amorphous Ta2O5 with 4.7 OH per nm², N atom (in C6H19N3OTa; bonded to 2 C and Ta; one of 3 alike) of the adsorbed product of the step O-Ta(NMe2)4* + H2O → O-Ta(NMe2)3(OH)* + HNMe2 (earlier: Ta(NMe2)5 binds at O-H and loses NMe2 as HNMe2), coverage 0.79 per nm² | HSE06 ΔSCF on r²SCAN+rVV10 geometries (remark: not checked against measurements; one small patch, and a learned potential made the glass; the surface is metastable, as it has a lower form; the product may have lower forms) | N 1s BE shift, ref. N bonded to 2 C and Ta in gaseous Ta(NMe2)5, averaged over 5 such atoms: 0.02 eV
β-Si3N4 (0001) facet functionalized with NH2 at 6.0/nm² and NH at 6.0/nm², Si atom (in Cl5H5HfN3Si2; bonded to 3 Cl and Si) of the adsorbed product of the step Hf-N-H* + Si2Cl6 → Hf-N-Si(SiCl3)Cl2* + HCl (earlier: HfCl4 binds at N-H and loses Cl as HCl, then NH3 replaces the grafted group's Cl with NH2, releasing HCl (three times); SiCl3 = trichlorosilyl), θ = 0.67 nm⁻² | r²SCAN+rVV10 (remark: the product may have lower forms) | shortest Si-Cl bond distance: 2.04 angstrom | largest bonded Si–Cl distance: 2.15 angstrom | bond distance R(Si–Si): 2.37 angstrom | vertical position with respect to the top non-H surface atom prior to adsorption: 3.3 angstrom
reaction Ti(N(CH3)2)3Cp(g) + 6 H2(g) → Ti(s) + 3 HCN(g) + 8 CH4(g) | RPBE//rev-vdW-DF2 (remark: this method missed its lab check, putting depositions too far uphill) | ΔEel for the reaction: -2.22 eV | reaction free energy at 200 °C with each gas at 1 bar: -5.24 eV | reaction free energy at 300 °C with each gas at 1 bar: -5.95 eV | reaction free energy at 400 °C with each gas at 1 bar: -6.62 eV
CH3CH2OH on Rh(111) at an initial Cp coverage of 1.9 nm⁻², 1.57 nm² surface supercell | r²SCAN+rVV10//rev-vdW-DF2 (remark: the same calculation in rev-vdW-DF2 missed its lab check on clean surfaces; the slab's lower magnetic state isn't used; the clean surface's cell may differ in width; it binds differently on the clean surface) | adsorption energy difference from the bare surface (positive if weaker): 0.16 eV
zinc-blende GaAs in F-43m, Ga on As's site next to a vacancy of As, charge -1, atom: As with 4 Ga at 2.43 to 2.47 Å, 4.0 Å from the defect | HSE06 ΔSCF on r²SCAN geometries (remark: such values missed their lab check; one k-point can split like atoms by about 0.3 eV) | As 3d XPS chemical shift relative to the defect-free host: -0.38 eV
gas-phase proton-transfer reaction WCl3I3 + HI → WCl2I4 + HCl | ωB97X-D3(BJ) | new W–I bond length in the first product: 2.60 angstrom | Mayer bond order of the first product's new tungsten–iodine bond: 1.25 | Hirshfeld partial charge on the W atom of the first product: 0.37 e | distance between the newly bonded H and Cl atoms in the second product: 1.28 angstrom | Mayer bond order (MBO) of the newly formed H–Cl bond in the second product: 0.99
rock-salt CaO with 2 Mg for Ca in 16 formula units, one quasi-random cell, stress-free | DFT (PBEsol) (remark: not checked against measurements) | energy relative to 0.875 rock-salt CaO + 0.125 rock-salt MgO: 75.4 meV per formula unit
wurtzite GaN, Mn-Mg pair (Mn_Ga–Mg_Ga), charge -1, Cs symmetry, local vibrational mode: the 2nd highest of 4, in a phonon gap | HSE06 at r²SCAN's lattice (remark: its lab check passed, but had no case like this) | vibrational frequency in the harmonic approximation: 372 1/cm
the reaction Al(CH3)ClI* → AlClI* + CH3* on Al/Cu-terminated θ-CuAl2(101) | optB88-vdW//rev-vdW-DF2 (remark: this method puts whole depositions too far uphill) | reaction energy for separately adsorbed reactants and products: 0.22 eV
rock-salt BaO with 1 Ca for Ba in 16 formula units, stress-free, space group R3m | HSE06 on r²SCAN+rVV10 geometries (remark: not checked against measurements) | calculated band gap Eg: 3.36 eV
Sc dopant on the Zr site at the 180° (010) domain wall in orthorhombic Pca2_1 ZrO2, Pbca-type wall (tetragonal X2⁻ mode changes sign, polar layers in register), net charge -1, defect at fractional position (0, 0, 0) of the nonpolar parent, wall area 54 Å² per defect | r²SCAN on r²SCAN+rVV10 geometries (remark: not checked against measurements; uncorrected for its images' field, which can attract the wall) | binding energy of the defect to the domain wall, positive for attraction: 0.023 eV | energy difference between the two domains (absolute value): 0.000 eV
h-BN in #194, H in an interstitial position (H_i), total magnetic moment 0 μB for q = +1 and 1 μB for q = 0 | hybrid DFT (HSE06) (remark: one charge is never the lowest (negative U)) | (+1/0) donor level above the valence band: 3.61 eV | (+1/0) donor level below the conduction band: 1.93 eV
RuSi in #221, W in an interstitial position (W_i) | PBEsol on r²SCAN geometries (remark: not checked against measurements; it pushes an atom of Si off its site) | E_sol(W) vs. bulk W: 8.30 eV
GaAlAs2 (P-4m2) with a substitutional Te concentration of 3.4×10²⁰/cm³ (1.56% of As lattice sites), ordered alloy, periodic dopants in charge state q = 0, undoped lattice parameters from r2SCAN, w/o SOC | LAK on r²SCAN geometries (remark: the same calculation in HSE06 missed its lab check) | calculated Δ(EC − EV) on doping for the host-like band edges: -0.004 eV
amorphous In2O3, H atom (neighbours In at 1.87 Å (which has 5 O); nearest O at 2.53 and 2.64 Å) at an O vacancy with one H 2.6 Å away (charge -1; as H on metal; the missing O was bonded to 4 In; the metals nearest to the vacant site are In at 1.8 Å, In at 2.1 Å, In at 2.3 Å, In at 3.0 Å and In at 3.9 Å) | DFT (r2SCAN) (remark: such values missed their lab check, which had only other elements; a learned potential made the glass; it may ionize in a larger cell; metals trap two of the electrons, and in HSE06 such forms are almost never as stable as charge +1) | ²H quadrupole coupling constant C_Q: 0.039 MHz | asymmetry parameter of the nuclear quadrupole interaction: 0.21
reaction Ni(CO)4* → Ni(CO)3* + CO* on Ni-terminated δ-Ni2Si(100) (axes b < a < c) precovered with 5.7 CH3 per nm², 1.05 nm² surface supercell | r²SCAN+rVV10//rev-vdW-DF2 (remark: the same calculation in rev-vdW-DF2 missed its lab check on clean surfaces' barriers; the layer rearranges into a higher form than its reference, and a lower one may exist; the saddle is mainly another motion than the bond's breaking) | transition-state energy relative to the gas-phase reactant: -1.23 eV
α-quartz GeO2 in P3121, F on O's site next to Si on Ge's site, charge 0, spin 1/2, about C1 symmetry, nucleus: O with 2 Ge at 1.74 to 1.77 Å, 1.77 Å from the atom with the most spin | hybrid DFT (HSE06) (remark: this charge is never the stable one) | smallest-magnitude principal value of the ¹⁷O hyperfine tensor: -64.5 MHz | ¹⁷O principal hyperfine coupling constant (middle by magnitude): -65.3 MHz | ¹⁷O HFC principal value Aii (greatest in magnitude): -123 MHz | A_iso^core(¹⁷O): 14.8 MHz
SiO2/4H-SiC(11-20) interface, Si atom (bonded to 2 O at 1.60 to 1.90 Å, 1 C at 1.90 Å and 1 Si at 2.44 Å; 1.6 Å from the defect's centre; 0.6 Å into the amorphous SiO2 from the interface) at an O vacancy with added H (charge +1; 0.7 Å into the amorphous SiO2 from the interface) in a stack | r²SCAN ΔSCF on HSE06 geometries (remark: atoms' shifts narrowly missed their lab check; one small model of the interface; the passivant doesn't stay bonded at the defect; the frozen core made Si's shifts 12% too large in test molecules; includes this model's interface dipole) | Si 2p XPS peak shift toward higher binding energy relative to the mean line inside defect-free 4H-SiC: 2.09 eV
ScAl in #221, vacancy-mediated migration of Na, substitutional on the Sc site, paired with V_Sc | PBEsol on r²SCAN geometries (remark: the same calculation in r2SCAN missed its lab check; the whole cell distorts, so it may depend on the cell's size; an upper bound) | activation energy for diffusion with a frozen-in vacancy concentration: 1.73 eV
SiH3Cl adsorbed on Ni/Si-terminated NiSi(111) precovered with 1.9 (EtCp) per nm², 1.54 nm² cell | r²SCAN+rVV10//rev-vdW-DF2 (remark: the same calculation in rev-vdW-DF2 missed its lab check on clean surfaces; an adsorbed state may be short-lived) | adsorption energy E_ads (negative = bound): -0.70 eV
reaction Ti(N(CH3)2)2Cl2* → Ti(N(CH3)2)Cl2* + N(CH3)2* on Si/Ti-terminated C54-TiSi2(131) (axes a < b < c) | r²SCAN+rVV10//rev-vdW-DF2 (remark: the same calculation in rev-vdW-DF2 missed its lab check; it probably has a faster way to split) | activation energy (Ea) relative to the adsorbed reactant state: 0.48 eV | transition-state energy relative to the gas-phase reactant: -3.08 eV
amorphous GaZnO_x (Ga/Zn = 1/1), O atom (bonded to 2 Ga and 2 Zn; 3.37 Å from the defect) at an O vacancy (charge +2; the missing O was bonded to 1 Ga and 3 Zn; nearest metals Ga at 2.2 Å, Zn at 2.7 Å, Zn at 2.8 Å, Zn at 2.8 Å and Zn at 3.1 Å) | DFT (r2SCAN) (remark: not checked against measurements; a learned potential made the glass; includes a lasting rearrangement of the glass; without the cell's charged background, about 0.2 eV higher per unit of positive charge; with the core hole its sign may differ) | O 1s BE shift (initial state only) vs. mean O BE of the defect-free film: 0.56 eV | initial-state chemical shift of the O 1s XPS binding energy from the same atom's defect-free value: 0.11 eV
amorphous InZnO_x (In/Zn = 1/5), O atom (bonded to 4 Zn; 3.16 Å from the defect) at an O vacancy (charge 0; the missing O was bonded to 4 Zn; nearest metals Zn at 1.6 Å, Zn at 1.7 Å, Zn at 1.8 Å, Zn at 2.0 Å and Zn at 3.4 Å) | DFT (r2SCAN) (remark: such values missed their lab check; a learned potential made the glass) | electric quadrupole coupling constant C_Q of the O-17 nucleus: 1.64 MHz | asymmetry parameter of the nuclear quadrupole interaction: 0.38
polar o-ZrO2 with 3.12% of the cations replaced by Zn and 1.56% of the O sites left vacant as compensation, (111) film, biaxial strain ε = 0%, one Zr31ZnO63 quasirandom cell, lowest-lying unconstrained +P to −P path found, 32 f.u. | r²SCAN+rVV10 | transition-state volume per cation: 33.86 Å3 | calculated band gap Eg (at the transition state): 4.28 eV